Relaxed structures from a DFT study of the aqueous half-reaction [Ru(HO2)3(H2O)3]⁺ + e⁻ ⇌ [Ru(HO2)3(H2O)3]; ligand, in any protonation state: peroxide

They can include metastable forms and fragments. Learned potentials proposed many of the starting structures.

A dissolved species (9 H, 9 O and 1 Ru atoms, charge +1, triplet), relaxed in B3LYP-D4 in a continuum of water:
19
pbc="F F F"
Ru -0.089 -0.038 -0.287
O -0.625 2.471 0.829
O -1.063 1.609 -0.227
O -2.747 -0.895 -0.439
O -1.524 -0.953 -1.134
O 1.688 1.18 -2.099
O 0.624 0.216 -2.04
O 1.602 0.867 0.593
O -0.811 -0.484 1.662
O 1.002 -1.896 -0.219
H -1.2 2.211 1.575
H -3.333 -1.426 -1.013
H 2.357 0.707 -2.63
H 1.302 1.666 1.07
H 2.168 1.184 -0.141
H -0.149 -0.452 2.374
H -1.281 -1.331 1.757
H 0.441 -2.688 -0.147
H 1.638 -1.949 0.516

A dissolved species (9 H, 9 O and 1 Ru atoms, charge +1, triplet), relaxed in B3LYP-D4 in a continuum of water:
19
pbc="F F F"
Ru 0.187 -0.047 0.326
O 1.533 -1.577 -1.577
O 1.501 -1.333 -0.166
O 1.458 1.932 1.9
O 1.264 0.538 1.782
O -0.094 1.896 -1.665
O 0.891 1.344 -0.781
O -1.098 -0.758 -1.198
O -0.643 -1.514 1.657
O -1.378 1.231 0.963
H 1.803 -2.515 -1.608
H 1.367 2.271 0.979
H 0.357 1.843 -2.528
H -1.313 -0.028 -1.81
H -0.627 -1.423 -1.739
H -1.328 -2.07 1.247
H 0.007 -2.13 2.04
H -1.759 1.018 1.833
H -2.126 1.321 0.347

A dissolved species (9 H, 9 O and 1 Ru atoms, charge +1, singlet), relaxed in B3LYP-D4 in a continuum of water:
19
pbc="F F F"
Ru 0.18 -0.256 0.084
O 1.602 -2.258 1.392
O 0.275 -1.822 1.041
O -0.749 -1.198 -2.388
O 0.439 -0.851 -1.68
O -1.233 1.359 1.896
O 0.083 1.027 1.456
O 2.267 0.043 0.103
O -1.897 -0.585 0.04
O -0.085 1.646 -1.078
H 1.532 -2.346 2.363
H -0.657 -0.686 -3.215
H -1.23 2.334 1.843
H 2.65 -0.631 0.699
H -2.36 0.158 0.472
H 2.539 0.909 0.456
H -0.677 2.281 -0.64
H -2.209 -0.628 -0.884
H -0.47 1.502 -1.96

A dissolved species (7 H, 8 O and 1 Ru atoms, charge +1, singlet), relaxed in B3LYP-D4 in a continuum of water:
16
pbc="F F F"
Ru -0.096 -0.027 0.109
O -1.42 -1.015 -2.142
O -1.342 -1.089 -0.712
O -1.21 1.882 1.79
O -0.587 1.695 0.515
O 2.61 -0.507 -0.382
O 1.542 -0.717 0.552
O -0.751 -0.822 1.956
O 0.593 0.804 -1.699
H -0.495 2.297 2.313
H 3.153 0.166 0.075
H -1.012 -1.861 -2.414
H -1.324 -1.607 1.879
H -1.273 -0.143 2.425
H 0.087 0.408 -2.435
H 1.525 0.536 -1.829

A dissolved species (9 H, 9 O and 1 Ru atoms, charge +1, singlet), relaxed in B3LYP-D4 in a continuum of water:
19
pbc="F F F"
Ru 0.149 -0.225 0.119
O 1.968 -1.682 1.635
O 0.563 -1.496 1.38
O -0.899 -1.851 -1.915
O 0.29 -1.19 -1.488
O -1.284 1.576 1.722
O 0.009 1.329 1.17
O 2.164 0.301 -0.217
O -1.854 -0.779 0.438
O -0.577 1.275 -1.38
H 2.019 -1.531 2.6
H -0.983 -1.553 -2.841
H -1.461 2.493 1.437
H 2.7 -0.186 0.441
H -2.265 -1.052 -0.404
H 2.354 1.246 -0.077
H -0.362 2.189 -1.13
H -2.349 -0.006 0.77
H -0.183 1.142 -2.259

A dissolved species (7 H, 8 O and 1 Ru atoms, charge +1, singlet), relaxed in B3LYP-D4 in a continuum of water:
16
pbc="F F F"
Ru -0.084 -0.022 0.116
O -1.738 -0.571 -2.066
O -1.562 -0.778 -0.658
O -0.572 1.923 2.036
O -0.144 1.723 0.684
O 2.451 -0.933 -0.62
O 1.43 -1.017 0.386
O -0.828 -0.807 1.932
O 0.612 0.792 -1.696
H -1.482 2.263 1.918
H 3.128 -0.382 -0.18
H -1.535 -1.455 -2.432
H -0.817 -0.103 2.609
H -0.309 -1.548 2.296
H -0.014 0.549 -2.407
H 1.463 0.365 -1.919

A dissolved species (9 H, 9 O and 1 Ru atoms, charge +1, singlet), relaxed in B3LYP-D4 in a continuum of water:
19
pbc="F F F"
Ru 0.147 -0.221 0.121
O 1.964 -1.674 1.646
O 0.559 -1.487 1.389
O -0.906 -1.863 -1.897
O 0.283 -1.197 -1.481
O -1.276 1.592 1.72
O 0.014 1.337 1.166
O 2.164 0.296 -0.221
O -1.857 -0.769 0.444
O -0.574 1.28 -1.379
H 2.015 -1.51 2.608
H -0.99 -1.578 -2.827
H -1.447 2.511 1.438
H 2.699 -0.19 0.438
H -2.268 -1.048 -0.395
H 2.357 1.241 -0.088
H -0.279 2.183 -1.177
H -2.352 0.006 0.771
H -0.252 1.092 -2.276

A dissolved species with 12 outer waters (33 H, 21 O and 1 Ru atoms, charge +1, singlet), relaxed in B3LYP-D4 in a continuum of water:
55
pbc="F F F"
Ru -1.33 -0.859 0.337
O -0.283 -2.479 2.407
O -1.439 -2.167 1.629
O -1.353 -2.33 -2.102
O -0.511 -1.845 -1.055
O -3.069 1.237 1.205
O -1.773 0.671 1.332
O 0.606 -0.241 0.837
O -3.306 -1.475 -0.1
O -1.51 0.637 -1.309
H -0.182 -1.704 3.045
H -1.053 -1.752 -2.85
H -2.85 2.201 1.305
H 1.327 -0.923 0.92
H -3.741 -0.893 -0.793
H 0.973 0.476 0.254
H -1.207 1.559 -1.099
H -3.876 -1.428 0.685
H -1.073 0.377 -2.161
O 1.642 1.707 -0.673
H 0.899 2.36 -0.713
H 2.382 2.165 -0.246
O 2.168 0.324 -2.975
H 2.031 0.86 -2.154
H 2.638 0.906 -3.592
O -0.142 2.051 3.062
H -0.621 1.533 2.378
H 0.719 2.248 2.662
O -4.127 0.188 -1.974
H -3.243 0.602 -1.842
H -4.77 0.845 -1.665
O -1.944 3.695 1.58
H -2.347 4.536 1.847
H -1.324 3.44 2.295
O 1.772 -3.46 -0.897
H 2.31 -3.08 -1.633
H 0.925 -2.969 -0.951
O 3.234 -2.226 -2.885
H 4.174 -2.169 -2.658
H 2.913 -1.293 -2.884
O -0.655 3.139 -0.767
H -1.103 3.46 0.055
H -0.823 3.806 -1.449
O 2.794 -1.595 3.843
H 3.587 -1.065 4.015
H 2.805 -1.768 2.874
O -0.393 -0.284 -3.59
H 0.57 -0.069 -3.49
H -0.674 0.075 -4.445
O 2.697 -1.902 1.076
H 2.428 -2.585 0.4
H 3.458 -1.446 0.685
O 0.262 -0.598 4.198
H 1.224 -0.818 4.146
H 0.184 0.325 3.879

A dissolved species with 12 outer waters (33 H, 21 O and 1 Ru atoms, charge +1, triplet), relaxed in B3LYP-D4 in a continuum of water:
55
pbc="F F F"
Ru -0.003 0.126 -0.732
O -0.845 2.805 -0.211
O -0.523 1.895 -1.263
O -2.837 -0.526 -0.808
O -1.572 -0.744 -1.446
O 1.868 0.64 -2.773
O 0.729 -0.15 -2.47
O 1.87 0.831 -0.073
O -0.779 0.243 1.208
O 0.789 -1.766 -0.142
H -1.826 2.614 -0.051
H -2.783 -1.082 0.025
H 2.432 -0.03 -3.277
H 1.821 1.667 0.486
H 2.375 1.029 -0.886
H -0.121 0.402 1.938
H -1.332 -0.547 1.455
H 0.124 -2.49 0.028
H 1.343 -1.696 0.699
O -2.365 -1.866 1.432
H -3.068 -2.106 2.084
H -1.941 -2.694 1.11
O 1.078 0.755 3.071
H 0.796 0.897 3.987
H 1.313 1.64 2.705
O 1.384 2.898 1.446
H 0.498 2.959 1.026
H 1.831 3.755 1.228
O -1.164 -3.291 -2.528
H -0.195 -3.281 -2.669
H -1.373 -2.369 -2.258
O -3.347 2.075 -0.018
H -3.195 1.138 -0.292
H -3.677 2.021 0.893
O -0.959 -3.79 0.132
H -1.124 -3.816 -0.847
H -0.589 -4.651 0.378
O 2.143 -1.605 2.107
H 1.872 -0.747 2.51
H 3.1 -1.533 1.971
O -4.322 -2.517 3.217
H -4.1 -2.281 4.132
H -5.156 -2.053 3.042
O 1.718 -3.1 -2.444
H 1.557 -2.622 -1.6
H 2.131 -3.94 -2.188
O 2.327 5.315 0.623
H 3.137 5.278 0.093
H 1.59 5.389 -0.035
O 3.145 -1.326 -3.963
H 2.716 -2.046 -3.436
H 4.09 -1.379 -3.75
O 0.177 5.262 -1.09
H -0.474 5.971 -0.973
H -0.283 4.441 -0.806
